Computed values

formula  case  method  remark  energy change of the surface reaction, each species adsorbed on its own [eV]
reaction Ir(MeCp)(cod)* → Ir(cyclo[CCH2CH2CHCHCH2CH2CH])(MeCp)* + H* on Ir(211)  cod: 1,5-cyclooctadiene  RPBE//rev-vdW-DF2  this method puts whole depositions too far uphill  -1.44
CH3C(C)CHCCH3* → CH3C(C)CHCCH2* + H* on Ru(0001)  -  r²SCAN+rVV10//rev-vdW-DF2  not checked against measurements  -0.30